{"formula": "gas-phase SiH₂Cl₂ activation by IrH(PF₃)₃ through oxidative addition to yield IrH(SiH₂Cl)Cl(PF₃)₃", "xc": "ωB97X-D3(BJ)", "entropy change from separated reactants to the transition state on the singlet potential energy surface at 298 K and 1 bar [J/(mol K)]": -199.7, "zero-point vibrational energy contribution to the enthalpy of activation from separated reactants along the singlet path [kJ mol⁻¹]": 5.2}
{"formula": "gas-phase reaction MoO2(acac)2 + C6H5OH → MoO(OC6H5)(acac)2(OH)", "case": "second reactant: a molecular model of a phenolic hydroxyl; surface modeled: an oxidised carbon mask, or a resist; acac: acetylacetonate", "xc": "ωB97X-D3(BJ)", "entropy change from separated reactants to the transition state on the singlet potential energy surface at 298 K and 1 bar [J/(mol K)]": -201.6, "zero-point vibrational energy contribution to the enthalpy of activation from separated reactants along the singlet path [kJ mol⁻¹]": -6.6}
{"formula": "the gas-phase abstraction Zr(N(CH3)2)4 + H → Zr(CH3NCH2)(N(CH3)2)3 + H2", "xc": "ωB97X-D3(BJ)", "activation entropy ΔS‡ at 298 K and 1 bar for the doublet pathway from isolated reactants [J/(mol K)]": -84.3, "change in zero-point energy on going from the free reactants to the doublet transition state [kJ mol⁻¹]": -5.4}
{"formula": "gas-phase reaction of Al(CH₃CH(CH₃)O)(CH₃O)(CH₃) with CH₃OH to form Al(CH₃CH(CH₃)O)(CH₃O)₂ and CH₄", "xc": "ωB97X-D3(BJ)", "entropy change from separated reactants to the transition state on the singlet potential energy surface at 298 K and 1 bar [J/(mol K)]": -169.7, "zero-point vibrational energy contribution to the enthalpy of activation from separated reactants along the singlet path [kJ mol⁻¹]": -4.9}
{"formula": "reaction Ir(C5H5)(cod) + N₂H₄ → Ir(NH₂NH)(cod) + C5H6 in the gas phase", "case": "cod: 1,5-cyclooctadiene", "xc": "ωB97X-D3(BJ)", "entropy change from separated reactants to the transition state on the singlet potential energy surface at 298 K and 1 bar [J/(mol K)]": -180.4, "zero-point vibrational energy contribution to the enthalpy of activation from separated reactants along the singlet path [kJ mol⁻¹]": -5.1}
{"formula": "the gas-phase ligand exchange NbBr5 + SiH(CH3)3 → NbHBr4 + SiBr(CH3)3", "xc": "ωB97X-D3(BJ)", "entropy change from separated reactants to the transition state on the singlet potential energy surface at 298 K and 1 bar [J/(mol K)]": -176.9, "zero-point vibrational energy contribution to the enthalpy of activation from separated reactants along the singlet path [kJ mol⁻¹]": 3.8}
{"formula": "gas-phase HI activation by IrCl₃ through oxidative addition to yield IrHCl₃I", "xc": "ωB97X-D3(BJ)", "transition-state entropy relative to the separated reactants at 298 K and 1 bar for the triplet pathway [J/(mol K)]": -141.1, "ZPE correction to ΔH‡ (triplet surface, relative to separated reactants) [kJ mol⁻¹]": 1.6}
{"formula": "SiH₂(CH₃)₂ + AlH₃ → SiH₃CH₃ + AlH₂(CH₃) (gas-phase ligand exchange)", "xc": "ωB97X-D3(BJ)", "entropy change from separated reactants to the transition state on the singlet potential energy surface at 298 K and 1 bar [J/(mol K)]": -149.2, "zero-point vibrational energy contribution to the enthalpy of activation from separated reactants along the singlet path [kJ mol⁻¹]": 13.1}
{"formula": "gas-phase formation of V(CH₃O)Cl₃ and HCl from VCl₄ and CH₃OH by protonolysis", "xc": "ωB97X-D3(BJ)", "activation entropy ΔS‡ at 298 K and 1 bar for the doublet pathway from isolated reactants [J/(mol K)]": -143.0, "change in zero-point energy on going from the free reactants to the doublet transition state [kJ mol⁻¹]": -9.6}
{"formula": "gas-phase reaction CoCp2 + Si(NH2)4 → Co(NH2)Cp + Si(NH2)3(cyclo[CHCHCHCHCH])", "case": "second reactant: a molecular model of an amino group; surface modeled: silicon nitride", "xc": "ωB97X-D3(BJ)", "remark": "another of the model's groups binds in the highest saddle, which may lie too low", "entropy change from the separated reactants to the quartet transition state at 298 K and 1 bar [J/(mol K)]": -170.4, "ΔZPE‡ (quartet path, from separated reactants) [kJ mol⁻¹]": 10.2}
{"formula": "gas-phase oxygen transfer Rh(Me-amd)(CO)2 + N2O → RhO(Me-amd)(CO)2 + N2", "case": "Me-amd: N,N'-dimethylacetamidinate", "xc": "ωB97X-D3(BJ)", "entropy change from separated reactants to the transition state on the singlet potential energy surface at 298 K and 1 bar [J/(mol K)]": -131.4, "zero-point vibrational energy contribution to the enthalpy of activation from separated reactants along the singlet path [kJ mol⁻¹]": -7.7}
{"formula": "the gas-phase oxidative addition Ir(Me-amd)(CO)2 + SiH2Cl2 → IrH(Me-amd)(SiHCl2)(CO)2", "case": "Me-amd: N,N'-dimethylacetamidinate", "xc": "ωB97X-D3(BJ)", "entropy change from separated reactants to the transition state on the singlet potential energy surface at 298 K and 1 bar [J/(mol K)]": -180.2, "zero-point vibrational energy contribution to the enthalpy of activation from separated reactants along the singlet path [kJ mol⁻¹]": 1.4}
{"formula": "gas-phase silylation Ni(CH2CHCH2)Cp + SiHCl3 → Ni(SiCl3)Cp + CH3CHCH2", "xc": "ωB97X-D3(BJ)", "transition-state entropy relative to the separated reactants at 298 K and 1 bar for the triplet pathway [J/(mol K)]": -158.5, "ZPE correction to ΔH‡ (triplet surface, relative to separated reactants) [kJ mol⁻¹]": -6.0}